Calculated properties

MoO2Br2 [#9], (100) slab by HSE06, with the vacuum from r2SCAN+rVV10 → IP (HSE06) 7.64 eV, electron affinity χ of the lowest-energy surface calculated with HSE06 5.45 eV
Ga2I3 [#14], (110) slab, against: Si by HSE06, with the vacuum from r2SCAN+rVV10 → IP (HSE06) 6.19 eV, E_vac − E_C (HSE06) 3.18 eV
TlAlSi3P4 [#8], (010) slab by HSE06, with the vacuum from r2SCAN+rVV10 → IP (HSE06) 4.57 eV, E_vac − E_C (HSE06) 3.53 eV
GeS2 [#137], (001) slab by HSE06, with the vacuum from r2SCAN+rVV10 → IP (HSE06) 6.41 eV, electron affinity χ of the lowest-energy surface calculated with HSE06 4.15 eV
LiSbTeO6 [#149], (0001) slab by HSE06, with the vacuum from r2SCAN+rVV10 → IP (HSE06) 9.00 eV, electron affinity χ of the lowest-energy surface calculated with HSE06 5.03 eV
Zn2P2SeS5 [#11], (001) slab, against: water by HSE06, with the vacuum from r2SCAN+rVV10 → IP (HSE06) 6.44 eV, E_vac − E_C (HSE06) 3.40 eV
half-Heusler ZrIrSb, (110) slab by HSE06, with the vacuum from r2SCAN+rVV10 → IP (HSE06) 4.47 eV, E_vac − E_C (HSE06) 2.38 eV
Pb2SnClF5 [#99], (110) slab by HSE06, with the vacuum from r2SCAN+rVV10 → IP (HSE06) 6.85 eV, electron affinity χ of the lowest-energy surface calculated with HSE06 3.12 eV
In2AlAsSe3 [#8], (010) slab by HSE06, with the vacuum from r2SCAN+rVV10 → IP (HSE06) 5.80 eV, electron affinity χ of the lowest-energy surface calculated with HSE06 4.30 eV
AlSiAsSe [P-3m1], (0001) surface by HSE06, with the vacuum from r2SCAN+rVV10 → IP (HSE06) 4.49 eV, electron affinity χ of the lowest-energy surface calculated with HSE06 3.70 eV
defect chalcopyrite HgGa2Te4, (102) slab by HSE06, with the vacuum from r2SCAN+rVV10 → IP (HSE06) 5.71 eV, E_vac − E_C (HSE06) 4.18 eV
LiBiO3 [#148], (0001) slab by HSE06, with the vacuum from r2SCAN+rVV10 → IP (HSE06) 8.18 eV, electron affinity χ of the lowest-energy surface calculated with HSE06 5.50 eV
GaNbN2 [#160], (11-20) slab by HSE06, with the vacuum from r2SCAN+rVV10 → IP (HSE06) 3.85 eV, electron affinity χ of the lowest-energy surface calculated with HSE06 3.08 eV
LiGaP2S6 [#149], (0001) slab by HSE06, with the vacuum from r2SCAN+rVV10 → IP (HSE06) 6.88 eV, E_vac − E_C (HSE06) 4.42 eV
Mg2GaSbO6 [R3], (11-20) surface, against: GaAs by HSE06, with the vacuum from r2SCAN+rVV10 → IP (HSE06) 9.07 eV, E_vac − E_C (HSE06) 4.55 eV
Na2BaSrAs2 [#129], (001) slab by HSE06, with the vacuum from r2SCAN+rVV10 → IP (HSE06) 2.03 eV, E_vac − E_C (HSE06) 0.99 eV
Hg3SiO2F6 [#164], (10-11) slab by HSE06, with the vacuum from r2SCAN+rVV10 → IP (HSE06) 9.20 eV, electron affinity χ of the lowest-energy surface calculated with HSE06 5.47 eV
WTeSe [P-3m1], (0001) surface by HSE06, with the vacuum from r2SCAN+rVV10 → IP (HSE06) 5.20 eV, E_vac − E_C (HSE06) 4.06 eV
defect chalcopyrite HgGa2S4 [#82], (102) slab by HSE06, with the vacuum from r2SCAN+rVV10 → IP (HSE06) 7.09 eV, E_vac − E_C (HSE06) 4.39 eV
PbPo(BO3)2 [#148], (0001) slab by HSE06, with the vacuum from r2SCAN+rVV10 → IP (HSE06) 5.02 eV, E_vac − E_C (HSE06) 1.22 eV
corundum-type Ga2O3, (0001) slab, against: GaAs by HSE06, with the vacuum from r2SCAN+rVV10 → IP (HSE06) 7.76 eV, E_vac − E_C (HSE06) 3.06 eV [experimental value: Ga2O3 (C2/m): electron affinity 4 eV]
Be4TeSe3 [R3m], (11-20) surface, against: water by HSE06, with the vacuum from r2SCAN+rVV10 → IP (HSE06) 5.29 eV, E_vac − E_C (HSE06) 2.72 eV
HgCd2Cl6 [#12], (001) slab, against: Si by HSE06, with the vacuum from r2SCAN+rVV10 → IP (HSE06) 8.53 eV, E_vac − E_C (HSE06) 4.61 eV
BeTiN2 [#164], (0001) slab by HSE06, with the vacuum from r2SCAN+rVV10 → IP (HSE06) 8.35 eV, E_vac − E_C (HSE06) 4.83 eV
Ag2MgF4 [#139], (001) slab by HSE06, with the vacuum from r2SCAN+rVV10 → IP (HSE06) 7.65 eV, E_vac − E_C (HSE06) 4.23 eV
ZnInIO6 [#150], (10-10) slab by HSE06, with the vacuum from r2SCAN+rVV10 → IP (HSE06) 9.41 eV, electron affinity χ of the lowest-energy surface calculated with HSE06 6.13 eV
Ga2Al2SeS5 [#10], (001) slab by HSE06, with the vacuum from r2SCAN+rVV10 → IP (HSE06) 7.89 eV, E_vac − E_C (HSE06) 5.40 eV
NbOI2 [C2], (100) surface by HSE06, with the vacuum from r2SCAN+rVV10 → IP (HSE06) 5.74 eV, electron affinity χ of the lowest-energy surface calculated with HSE06 4.03 eV
InSnF3 [#148], (0001) slab, against: CdTe by HSE06, with the vacuum from r2SCAN+rVV10 → IP (HSE06) 5.24 eV, E_vac − E_C (HSE06) 2.51 eV
CuAlS2 [#26], (010) slab, against: water by HSE06, with the vacuum from r2SCAN+rVV10 → IP (HSE06) 5.81 eV, E_vac − E_C (HSE06) 2.70 eV
Ba3In2O5I2 [I4/mmm], (001) surface by HSE06, with the vacuum from r2SCAN+rVV10 → IP (HSE06) 7.14 eV, electron affinity χ of the lowest-energy surface calculated with HSE06 4.52 eV
NaYCdF6 [P3], (11-20) surface, against: GaAs by HSE06, with the vacuum from r2SCAN+rVV10 → IP (HSE06) 10.22 eV, E_vac − E_C (HSE06) 2.66 eV